Simulation summary

compound	symmetry	system	functional	remark	surface energy σ [J/m²]	experimental value
orthorhombic ZnGeN2	Pna21	(010) surface, 9.6 Å film	PET-OMAD-S (machine-learned potential)	-	1.76	-
TaVO5	P21/m	(010) surface, 7.4 Å film	PBEsol	-	0.58	-
MnCoSi (1 0 0)	Pnma	5.6-Å-thick slab	LDA	doubtful: it includes the strain energy of another functional's geometry	2.76	-
ordered Zn0.5Hg0.5Te (11-20)	R3m	4.5-Å-thick slab	PBE+U	doubtful: it includes the strain energy of another functional's geometry	0.11	-
Cd2Hg3ZnTe6 (0 1 0)	Cm	13.5-Å-thick slab	r2SCAN	doubtful: it includes the strain energy of another functional's geometry	0.17	-
ordered W0.25Mo0.75 (0 1 0)	Cmmm	4.4-Å-thick slab	LDA	doubtful: it includes the strain energy of another functional's geometry	3.17	-
chalcopyrite zinc germanium phosphide (1 1 0)	I-42d	7.8-Å-thick slab	PBE	-	0.73	-
Al2PAs	R3m	(11-20) surface, 3.9 Å film	PET-OMat-S (machine-learned potential)	-	0.62	-
ZnTe	F-43m	(110) surface, 19.3 Å film	r²SCAN+D3(BJ)	doubtful: it includes the strain energy of another functional's geometry	0.46	surface energy = 0.56 J/m² ((110) face, fracture energy, fracture experiments)
LaCN2Cl (0 1 0)	P2_1/m	6.0-Å-thick slab	SevenNet-0 (machine-learned potential)	-	0.46	-
CuSn4 (1 1 0)	Ccce	11.1-Å-thick slab	LDA	doubtful: it includes the strain energy of another functional's geometry	0.60	-
ordered Si1.5Sn0.5C (11-20)	P3m1	5.3-Å-thick slab	SevenNet-0 (machine-learned potential)	-	0.27	-
PbGe2C (11-20)	P-6m2	3.9-Å-thick slab	LDA	doubtful: it includes the strain energy of another functional's geometry	0.97	-
chalcostibite copper antimony disulfide (1 0 0)	-	15.0-Å-thick slab	PET-MAD-S 1.6 (machine-learned potential)	-	0.47	-
hcp silver (0001)	P6_3/mmc	7.3-Å-thick slab	SCC-DFTB (tight binding)	-	1.12	Ag (Fm-3m): mean surface energy = 1.12 J/m² (solid at melting point)
GaAl2P3 (11-20)	P3m1	7.7-Å-thick slab	PBE	doubtful: it includes the strain energy of another functional's geometry	0.84	-
PtAs2 (platinum diarsenide)	P-3m1	(10-11)-oriented surface, 7.8-Å-thick slab	MACE-MPA-0 (machine-learned potential)	-	0.38	-
YN (yttrium nitride)	Fm-3m	(0 0 1)-oriented surface, 7.2-Å-thick slab	LDA	-	1.26	-
AgAl3 (1 0 0)	C2/m	14.3-Å-thick slab	PBEsol	doubtful: it includes the strain energy of another functional's geometry	0.83	-
Hf2WTiC4 (0 1 0)	C2/m	7.9-Å-thick slab	MACE-MPA-0 (machine-learned potential)	-	2.97	-
ordered Hf0.5Ti0.5N (1 1 0)	P4/mmm	8.8-Å-thick slab	LDA	doubtful: it includes the strain energy of another functional's geometry	1.80	-
GaAl3AsSb3 (11-20)	R3m	6.5-Å-thick slab	LDA	doubtful: it includes the strain energy of another functional's geometry	0.75	-
ordered Cd0.8Zn0.2Te (1 0 0)	Imm2	9.2-Å-thick slab	bond-order (force field)	-	0.60	-
Cd3SSeTe (0 1 0)	Cm	8.8-Å-thick slab	LDA	doubtful: it includes the strain energy of another functional's geometry	0.39	-